DFT results

r2SCAN meta-GGA predicts that BiSbNb<sub>2</sub>O<sub>8</sub> (I-4, no. 82) (remark: doubtful: the cell and its end members may not have kept one structure) has a ΔE<sub>mix</sub> vs. I41/a BiNbO<sub>4</sub> and I41/a SbNbO<sub>4</sub> of 2.254 meV/atom.